Computed values

With DFT-r2SCAN, we obtain for the (110) surface plane of cubic Mo3Sc in Pm-3n a γ_surf of 2.18 J/m2.
With r2SCAN+rVV10, we obtain for the (001) surface of TlCaI3 in Cmcm a γ_surf of 0.26 J/m2.
Calculations on the (100) surface plane of full-Heusler TiRu2Si with r2SCAN+rVV10 yield a γ_surf of 3.45 J/m2.
With DFT-r2SCAN, we obtain for the (130) surface plane of orthorhombic AlYGe in Cmcm a γ_surf of 0.98 J/m2.
Calculations on the (103) surface of CsRh2Se2 in I4/mmm with DFT-PBE yield a γ_surf of 0.19 J/m2.
Calculations on the (001) surface plane of orthorhombic ZrHf in Pmma with r2SCAN+rVV10 yield a γ_surf of 2.06 J/m2.
Calculations on the (10-10) surface of BaRh in P63/mmc with DFT-r2SCAN yield a γ_surf of 0.59 J/m2.
With DFT-PBE, we obtain for the (0001) surface plane of hexagonal Sn5Ni3Cs in P6/mmm (another cut, no spin) a γ_surf of 0.29 J/m2.